{"formula": "Hf", "sg": "P63/mmc", "case": "Mn in an interstitial position (Mn_i)", "xc": "r²SCAN", "Mn magnetic moment [μ_B]": 0, "Ω_rel [Å^3]": 15.1, "nearest Mn–Hf separation [Å]": 2.40}